{"compound": "Bi2Br3Cl3", "space_group": "P-31m", "method": "HSE", "theoretical direct band gap [eV]": 3.65}
{"compound": "RhSeCl", "space_group": "P63mc", "method": "HSE", "theoretical direct band gap [eV]": 2.54}
{"compound": "lithium aluminum disulfide", "space_group": "Pna2_1", "method": "HSE", "theoretical direct band gap [eV]": 5.41}
{"compound": "TlKCl2", "space_group": "P4/mmm", "method": "HSE", "theoretical direct band gap [eV]": 3.42}